{"compound": "GeGaBiSe", "space_group": "P3m1", "method": "BEEF-vdW", "bulk elastic modulus [GPa]": 22}